Simulation summary

Crystal; Symmetry; Theory; Result
rhombohedral TlGdSe₂; R3̄m, rhombohedral; r2SCAN+rVV10; "mean Bader basin volume (Tl) 30.7 Å³; mean Bader basin volume (Gd) 17.6 Å³; mean Bader basin volume (Se) 34.0 Å³"
rocksalt protactinium carbide; -; r²SCAN; "mean Bader basin volume (Pa) 18.7 Å³; mean Bader basin volume (C) 14.2 Å³"
monoclinic Ti₄Zn₅Al₂; P2/m, monoclinic; r²SCAN; "mean Bader basin volume (Ti) 12.4 Å³; mean Bader basin volume (Zn) 17.9 Å³; mean Bader basin volume (Al) 16.4 Å³"
orthorhombic Y₃Ag₄Sn₂Si₂; Immm, orthorhombic; r²SCAN; "mean Bader basin volume (Y) 16.7 Å³; mean Bader basin volume (Ag) 21.6 Å³; mean Bader basin volume (Sn) 24.9 Å³; mean Bader basin volume (Si) 23.8 Å³"
tetragonal Ag₄SbS₅; I4/m, tetragonal; r²SCAN; "mean Bader basin volume (Ag) 17.5 Å³; mean Bader basin volume (Sb) 16.7 Å³; mean Bader basin volume (S) 21.3 Å³"
tetragonal YIrPtGe₂; P4/nmm, tetragonal; r²SCAN; "mean Bader basin volume (Y) 15.2 Å³; mean Bader basin volume (Ir) 20.9 Å³; mean Bader basin volume (Pt) 24.1 Å³; mean Bader basin volume (Ge) 14.9 Å³"
rhombohedral MgNi₃Si₆; R3̄m, rhombohedral; r²SCAN; "mean Bader basin volume (Mg) 6.5 Å³; mean Bader basin volume (Ni) 14.1 Å³; mean Bader basin volume (Si) 15.4 Å³"
monoclinic Mo₂Mn₄Ga₃C₃; C2/c, monoclinic; r²SCAN; "mean Bader basin volume (Mo) 13.6 Å³; mean Bader basin volume (Mn) 10.2 Å³; mean Bader basin volume (Ga) 16.8 Å³; mean Bader basin volume (C) 9.8 Å³"